DFT results

Calculations on rhombohedral CuScTe2 (R3m, no. 160) (300 K) with r²SCAN+rVV10 yield an upper cut-off frequency enclosing 50% of the integrated spectral thermal conductivity κ(ω) of 42 1/cm and an upper cut-off frequency enclosing 90% of the integrated spectral thermal conductivity κ(ω) of 81 1/cm.
Calculations on monoclinic AsS2 (P2_1, no. 4) (600 K) with r²SCAN+rVV10 yield an upper cut-off frequency enclosing 50% of the integrated spectral thermal conductivity κ(ω) of 32 1/cm and an upper cut-off frequency enclosing 90% of the integrated spectral thermal conductivity κ(ω) of 62 1/cm.
With r2SCAN, we obtain for monoclinic double perovskite Sr2YNbO6 (600 K) an upper cut-off frequency enclosing 50% of the integrated spectral thermal conductivity κ(ω) of 59 1/cm and an upper cut-off frequency enclosing 90% of the integrated spectral thermal conductivity κ(ω) of 221 1/cm.
Calculations on hexagonal InAl11O17 (P6_3/mmc, no. 194) (600 K) with r2SCAN yield an upper cut-off frequency enclosing 50% of the integrated spectral thermal conductivity κ(ω) of 144 1/cm and an upper cut-off frequency enclosing 90% of the integrated spectral thermal conductivity κ(ω) of 391 1/cm.
Calculations on monoclinic LiVO2 (C2/m, no. 12) (300 K) with r²SCAN+U yield an upper cut-off frequency enclosing 50% of the integrated spectral thermal conductivity κ(ω) of 153 1/cm and an upper cut-off frequency enclosing 90% of the integrated spectral thermal conductivity κ(ω) of 357 1/cm.
With r²SCAN+rVV10, we obtain for rhombohedral CdSnAsP (R3m, no. 160) (600 K) an upper cut-off frequency enclosing 50% of the integrated spectral thermal conductivity κ(ω) of 35 1/cm and an upper cut-off frequency enclosing 90% of the integrated spectral thermal conductivity κ(ω) of 82 1/cm.
With r2SCAN, we obtain for Zn2SnO4 (P4122) (at 300 K) an upper cut-off frequency enclosing 50% of the integrated spectral thermal conductivity κ(ω) of 49 1/cm and an upper cut-off frequency enclosing 90% of the integrated spectral thermal conductivity κ(ω) of 89 1/cm.
With r2SCAN, we obtain for monoclinic V5Se4 (C2/m, no. 12) (300 K) an upper cut-off frequency enclosing 50% of the integrated spectral thermal conductivity κ(ω) of 63 1/cm and an upper cut-off frequency enclosing 90% of the integrated spectral thermal conductivity κ(ω) of 138 1/cm.
Calculations on fluorcaphite (SrCa4(PO4)3F) (600 K) with r2SCAN yield an upper cut-off frequency enclosing 50% of the integrated spectral thermal conductivity κ(ω) of 66 1/cm and an upper cut-off frequency enclosing 90% of the integrated spectral thermal conductivity κ(ω) of 323 1/cm.
With r2SCAN, we obtain for orthorhombic Li2ZnGeO4 (Pmn2_1, no. 31) (300 K) an upper cut-off frequency enclosing 50% of the integrated spectral thermal conductivity κ(ω) of 69 1/cm and an upper cut-off frequency enclosing 90% of the integrated spectral thermal conductivity κ(ω) of 165 1/cm.
With r²SCAN+rVV10, we obtain for Cd4TeS3 (R3m) (at 300 K) an upper cut-off frequency enclosing 50% of the integrated spectral thermal conductivity κ(ω) of 36 1/cm and an upper cut-off frequency enclosing 90% of the integrated spectral thermal conductivity κ(ω) of 91 1/cm.
Calculations on trigonal BaPtTeO6 (P312, no. 149) (300 K) with r2SCAN yield an upper cut-off frequency enclosing 50% of the integrated spectral thermal conductivity κ(ω) of 67 1/cm and an upper cut-off frequency enclosing 90% of the integrated spectral thermal conductivity κ(ω) of 176 1/cm.
Calculations on Ni2PdO4 (Cmmm) (at 300 K) with r²SCAN+U yield an upper cut-off frequency enclosing 50% of the integrated spectral thermal conductivity κ(ω) of 84 1/cm and an upper cut-off frequency enclosing 90% of the integrated spectral thermal conductivity κ(ω) of 234 1/cm.
With r²SCAN+rVV10, we obtain for trigonal NiGa2Se4 (P-3m1, no. 164) (300 K) an upper cut-off frequency enclosing 50% of the integrated spectral thermal conductivity κ(ω) of 58 1/cm and an upper cut-off frequency enclosing 90% of the integrated spectral thermal conductivity κ(ω) of 104 1/cm.
Calculations on atacamite (Cu2(OH)3Cl) (300 K) with r2SCAN yield an upper cut-off frequency enclosing 50% of the integrated spectral thermal conductivity κ(ω) of 58 1/cm and an upper cut-off frequency enclosing 90% of the integrated spectral thermal conductivity κ(ω) of 139 1/cm.
Calculations on ilmenite NiTiO3 (R-3) (at 600 K) with r²SCAN+U yield an upper cut-off frequency enclosing 50% of the integrated spectral thermal conductivity κ(ω) of 82 1/cm and an upper cut-off frequency enclosing 90% of the integrated spectral thermal conductivity κ(ω) of 232 1/cm.
With r2SCAN, we obtain for Ba3MgIr2O9 (P-3m1) (at 600 K) an upper cut-off frequency enclosing 50% of the integrated spectral thermal conductivity κ(ω) of 66 1/cm and an upper cut-off frequency enclosing 90% of the integrated spectral thermal conductivity κ(ω) of 158 1/cm.
With r2SCAN, we obtain for V5S6 (P-31c) (at 600 K) an upper cut-off frequency enclosing 50% of the integrated spectral thermal conductivity κ(ω) of 75 1/cm and an upper cut-off frequency enclosing 90% of the integrated spectral thermal conductivity κ(ω) of 153 1/cm.
Calculations on luzonite Ga0.75Al0.25As (300 K) with r2SCAN yield an upper cut-off frequency enclosing 50% of the integrated spectral thermal conductivity κ(ω) of 53 1/cm and an upper cut-off frequency enclosing 90% of the integrated spectral thermal conductivity κ(ω) of 113 1/cm.
With r2SCAN, we obtain for PbFCl-type ZrOS (600 K) an upper cut-off frequency enclosing 50% of the integrated spectral thermal conductivity κ(ω) of 135 1/cm and an upper cut-off frequency enclosing 90% of the integrated spectral thermal conductivity κ(ω) of 462 1/cm.
Calculations on monoclinic CsRbSnTeS2 (C2/m, no. 12) (300 K) with r²SCAN+rVV10 yield an upper cut-off frequency enclosing 50% of the integrated spectral thermal conductivity κ(ω) of 23 1/cm and an upper cut-off frequency enclosing 90% of the integrated spectral thermal conductivity κ(ω) of 71 1/cm.
Calculations on monoclinic CuWO3F2 (P2_1/m, no. 11) (600 K) with r2SCAN yield an upper cut-off frequency enclosing 50% of the integrated spectral thermal conductivity κ(ω) of 75 1/cm and an upper cut-off frequency enclosing 90% of the integrated spectral thermal conductivity κ(ω) of 732 1/cm.
Calculations on HP2-SiS2 (600 K) with r2SCAN yield an upper cut-off frequency enclosing 50% of the integrated spectral thermal conductivity κ(ω) of 44 1/cm and an upper cut-off frequency enclosing 90% of the integrated spectral thermal conductivity κ(ω) of 174 1/cm.
With r2SCAN, we obtain for orthorhombic BaCuF5 (Immm, no. 71) (300 K) an upper cut-off frequency enclosing 50% of the integrated spectral thermal conductivity κ(ω) of 63 1/cm and an upper cut-off frequency enclosing 90% of the integrated spectral thermal conductivity κ(ω) of 252 1/cm.
Calculations on orthorhombic CaSc2O4 (Cmcm, no. 63) (600 K) with r2SCAN yield an upper cut-off frequency enclosing 50% of the integrated spectral thermal conductivity κ(ω) of 115 1/cm and an upper cut-off frequency enclosing 90% of the integrated spectral thermal conductivity κ(ω) of 312 1/cm.
Calculations on tetragonal Zn2SiSe4 (I-42m, no. 121) (600 K) with r2SCAN yield an upper cut-off frequency enclosing 50% of the integrated spectral thermal conductivity κ(ω) of 40 1/cm and an upper cut-off frequency enclosing 90% of the integrated spectral thermal conductivity κ(ω) of 71 1/cm.
Calculations on tetragonal FeAuO4 (I4_1md, no. 109) (300 K) with r²SCAN+U yield an upper cut-off frequency enclosing 50% of the integrated spectral thermal conductivity κ(ω) of 76 1/cm and an upper cut-off frequency enclosing 90% of the integrated spectral thermal conductivity κ(ω) of 155 1/cm.
With r2SCAN, we obtain for orthorhombic Li4PbO4 (Cmcm, no. 63) (300 K) an upper cut-off frequency enclosing 50% of the integrated spectral thermal conductivity κ(ω) of 50 1/cm and an upper cut-off frequency enclosing 90% of the integrated spectral thermal conductivity κ(ω) of 247 1/cm.
Calculations on KIn(SeO3)2 (Pnma) (at 300 K) with r2SCAN yield an upper cut-off frequency enclosing 50% of the integrated spectral thermal conductivity κ(ω) of 39 1/cm and an upper cut-off frequency enclosing 90% of the integrated spectral thermal conductivity κ(ω) of 141 1/cm.
Calculations on stillwellite-type PrGeBO5 (P3_1, no. 144) (300 K) with r2SCAN yield an upper cut-off frequency enclosing 50% of the integrated spectral thermal conductivity κ(ω) of 58 1/cm and an upper cut-off frequency enclosing 90% of the integrated spectral thermal conductivity κ(ω) of 295 1/cm.
With r2SCAN, we obtain for rhombohedral Ga3O3(PO4) (R3m, no. 160) (600 K) an upper cut-off frequency enclosing 50% of the integrated spectral thermal conductivity κ(ω) of 72 1/cm and an upper cut-off frequency enclosing 90% of the integrated spectral thermal conductivity κ(ω) of 234 1/cm.
Calculations on trigonal NiPtGeO6 (P-31c, no. 163) (300 K) with r²SCAN+U yield an upper cut-off frequency enclosing 50% of the integrated spectral thermal conductivity κ(ω) of 67 1/cm and an upper cut-off frequency enclosing 90% of the integrated spectral thermal conductivity κ(ω) of 140 1/cm.